Calculated properties

Q: What does r²SCAN+rVV10 give for HfCp2Cl2 adsorbed on dried amorphous SiO2, with strained, exposed Si and 1.4 free OH per nm² (adsorbed without dissociation, 0.69/nm²) (remark: this method missed its lab check; one small patch, and a learned potential made the glass; the surface is metastable, as it has a lower form)?
A: The electronic adsorption energy ΔE_ads, exothermic negative is -1.15 eV.

Q: What does rev-vdW-DF2//r²SCAN+rVV10 give for WF6 adsorbed on hydroxylated monoclinic HfO2(-111) with 2.3 × 10¹⁴ terminal and 2.3 × 10¹⁴ bridging OH per cm² (adsorbed without dissociation, 0.76/nm²) (remark: not checked against measurements)?
A: The electronic adsorption energy ΔE_ads, exothermic negative is -1.97 eV.

Task: estimate the RPBE-D3//r²SCAN+rVV10 result for ZrCp(NMe2)3 adsorbed on Si(110), with one H on each top Si atom (coverage 0.80 per nm², intact) (remark: not checked against measurements).
Answer: electronic adsorption energy ΔE_ads, exothermic negative -0.59 eV

Task: estimate the RPBE-D3//r²SCAN+rVV10 result for butanal adsorbed on hydroxylated α-Al2O3(0001), with 15.3 bridging OH per nm² (coverage 0.73 per nm², intact) (remark: not checked against measurements).
Answer: electronic adsorption energy ΔE_ads, exothermic negative -0.70 eV